{"compound": "TaNi", "space_group": "P4/nmm", "method": "PET-OMat-S (machine-learned potential)", "volume [Å³ per atom]": 14.5}
{"compound": "ordered Ba₀.₅Sr₀.₅Ir₂Ge₂", "space_group": "Cmmm, #65", "method": "MACE-MPA-0 (machine-learned potential)", "shear modulus (Hill average) [GPa]": 47.51, "Young's modulus (Hill average) [GPa]": 118.2, "Poisson's ratio (Hill average)": 0.244, "longitudinal speed of sound in a polycrystal [km/s]": 3.683, "transverse speed of sound in a polycrystal [km/s]": 2.142, "elastic Debye temperature [K]": 258.1}
{"compound": "Rb₂K₃AgO₂Te", "space_group": "Pmm2, #25", "method": "r²SCAN", "theoretical band gap [eV]": 1.70}
{"compound": "ZrSc₂Pt₃Pd₃In₃", "space_group": "Imm2, #44", "method": "rev-vdW-DF2", "density of states within about 0.4 eV of the Fermi level [states/eV per atom]": 0.528}
{"compound": "Mo₂IrNi", "space_group": "Pmmm, #47", "method": "DFT-LDA", "theoretical band gap [eV]": 0.00}
{"compound": "BaLaAu₂Sn₂", "space_group": "P3̄m1, #164", "system": "+1.5% [0001] uniaxial strain", "method": "mTASK", "density of states within about 0.2 eV of the Fermi level [states/eV per atom]": 0.651}
{"compound": "K₂Li₂TiTe₄", "space_group": "C222, #21", "method": "SevenNet-0 (machine-learned potential)", "volume [Å³ per atom]": 34.0}
{"compound": "ordered Sr₀.₂₅Ca₀.₇₅ClBr", "space_group": "Cm, #8", "method": "r2SCAN+SOC", "remark": "doubtful: it includes the strain energy of another functional's geometry", "energy of mixing from SrClBr and CaClBr in the P21/m structure [meV/atom]": 4.048}
{"compound": "Ta5Hg", "space_group": "P4/mmm", "method": "r²SCAN", "density [g/cm³]": 16.50, "mean distance to the nearest neighbour [Å]": 2.812, "lattice constant a [Å]": 2.812, "lattice constant c [Å]": 14.07, "mean distance from the Ta site to its 12 nearest neighbours [Å]": 2.987}
{"compound": "trigonal AgC₂N₃", "space_group": "P3₁21, #152", "system": "shear strain of +2.25% between the [0001] and [112̄0] directions", "method": "GGA-PBEsol", "remark": "without LO-TO splitting", "highest zone-center phonon [cm⁻¹]": 2376}
{"compound": "Zr3NbAg2", "space_group": "P4/mmm", "method": "GGA-PBEsol", "remark": "without LO-TO splitting", "highest zone-center phonon [cm⁻¹]": 215}
{"compound": "Sc₂HfIr₂", "space_group": "P3̄m1, #164", "system": "+0.75% [112̄0] uniaxial strain", "method": "LAK", "density of states within about 0.2 eV of the Fermi level [states/eV per atom]": 0.568}
{"compound": "Ba₂SrCaAu", "space_group": "P4/mmm, #123", "method": "PET-OMat-S (machine-learned potential)", "remark": "without LO-TO splitting", "highest zone-center phonon [cm⁻¹]": 186}
{"compound": "Li₂WOF₅", "space_group": "Cm, #8", "method": "r²SCAN", "remark": "without LO-TO splitting", "highest zone-center phonon [cm⁻¹]": 976}
{"compound": "CaMg2P2", "space_group": "P-3m1", "method": "GGA-PBEsol", "formation energy [eV per atom]": -0.98}
{"compound": "Sc₂ZrTe₄", "space_group": "Cmmm, #65", "method": "r²SCAN", "formation energy [eV per atom]": -1.28}